formula	symmetry	case	theory	remark	substitution energy [eV]
Al₃FeZr₂	R3̄m	substitutional Ta on the Zr site (TaZr), 1 in 8	DFT-r2SCAN	-	0.68
FeCoHfSi2	I-4m2	Au substituting for Co, 1 in 5	PET-OMat-S (machine-learned potential)	-	1.67
GeS₄Se₆Sn₄	P3m1	substitutional Si on the Sn site (SiSn) (site 2 of 4), 1 in 12	rVV10	-	0.21
GaIr₃La₂	R3̄m	substitutional Pd on the Ir site (PdIr), 1 in 12	BEEF-vdW	doubtful: it includes the strain energy of another functional's geometry	-0.14
hexagonal N₃W₂	-	substitutional C on the N site (CN) (3-fold site), 1 in 24	r2SCAN+rVV10	-	2.39
AgScSe₄Zr	Imma	substitutional Te on the Se site (TeSe) (next to 1 Ag, 2 Sc and 1 Zr), 1 in 32	DFT-HSE06	-	0.85
ordered PtSe₁.₇₅Te₀.₂₅	P3m1	substitutional Cl on the Se site (ClSe) (site 1 of 7), 1 in 21	r2SCAN+D3(BJ)	-	0.36
A15 AlMo₃	Pm3̄n	substitutional Nb on the Al site (NbAl), 1 in 8	r2SCAN-L	-	1.60
Ni₂Si₂Zr	I4/mmm	substitutional Pb on the Ni site (PbNi), 1 in 10	vdW-DF-cx	doubtful: it includes the strain energy of another functional's geometry	4.75
NiWO4	P2/c	Pb substituting for Ni, 1 in 4	r2SCAN+rVV10	not the ground state	1.36
GeSe₂	I4̄2d	substitutional Pd on the Ge site (PdGe), 1 in 16	r2SCAN+rVV10	doubtful: it includes the strain energy of another functional's geometry	2.09
LiNb₃O₈	Cmcm	substitutional Pt on the Li site (PtLi), 1 in 4	DFT-r2SCAN	-	5.17
MgPt3O6	Cmmm	Na substituting for Mg, 1 in 6	PET-OMat-S+D3(BJ) (machine-learned potential)	-	2.50
AgPt₃Sb₄Sr₂	C222	substitutional K on the Sr site (KSr), 1 in 6	PET-OMat-S (machine-learned potential)	-	1.50
PbPdYb	P6̄2m	substitutional Zr on the Yb site (ZrYb), 1 in 9	DFT-PBEsol	-	0.60
AgLa₄Pt₃	Pmm2	substitutional Au on the Ag site (AuAg), 1 in 4	DFT-r2SCAN	-	-1.29
SSe	P2₁2₁2₁	substitutional As on the S site (AsS) (site 2 of 2), 1 in 16	r2SCAN+D3(BJ)-ATM	doubtful: it includes the strain energy of another functional's geometry	0.60
As₃BiS₆	P2₁/m	substitutional Sb on the S site (SbS) (site 1 of 6), 1 in 24	vdW-DF-cx	doubtful: it includes the strain energy of another functional's geometry	1.18
AgO₂Rb	Pmmm	substitutional N on the O site (NO), 1 in 16	DFT-PBEsol	-	3.63
CaPt₃Sc₂	P4/mmm	substitutional Sr on the Ca site (SrCa), 1 in 4	SCAN+rVV10	doubtful: it includes the strain energy of another functional's geometry	0.56
Nb₅Si₃	P6₃/mcm	substitutional Pt on the Si site (PtSi), 1 in 12	r2SCAN+rVV10	-	0.62
Al₄Au₃GaLa₂	C222	substitutional Ba on the La site (BaLa), 1 in 6	DFT-HSE06	doubtful: it includes the strain energy of another functional's geometry	1.42
Hf₂O₈TiZr	P4̄2m	substitutional Nb on the Ti site (NbTi), 1 in 4	rev-vdW-DF2	doubtful: it includes the strain energy of another functional's geometry	2.63
Au₂MgY	P6₃/mmc	substitutional In on the Mg site (InMg), 1 in 8	AM05	doubtful: it includes the strain energy of another functional's geometry	0.15
Ag₆Al₆Ca	C2/m	substitutional In on the Ag site (InAg) (site 3 of 3), 1 in 12	mBEEF	doubtful: it includes the strain energy of another functional's geometry	0.83
pyrite-type N₂Pd	Pa3̄	substitutional Sn on the Pd site (SnPd), 1 in 16	DFT-PBEsol	doubtful: it includes the strain energy of another functional's geometry	0.55
chalcopyrite CuGaTe₂	I4̄2d	substitutional Zn on the Cu site (ZnCu), under +2% of biaxial strain in the (001) plane, 1 in 8	DFT-PBEsol	-	0.24
Al₃As₂In₂P₃	Imm2	substitutional Sn on the Al site (SnAl) (site 2 of 3), 1 in 15	DFT-PBEsol	-	1.74
Ruddlesden–Popper O₇Sr₃Ti₂	-	substitutional Bi on the Ti site (BiTi), 1 in 8	DFT-r2SCAN	-	9.24
rhombohedral Sb	R-3m	Au substituting for Sb, 1 in 32	AM05	doubtful: it includes the strain energy of another functional's geometry	0.47
In4GaBAs6	P1	Ge substituting for B, 1 in 4	DFT-r2SCAN	doubtful	-1.62
Pd₂Ta	Immm	substitutional Sn on the Pd site (SnPd), 1 in 18	DFT-r2SCAN	-	0.64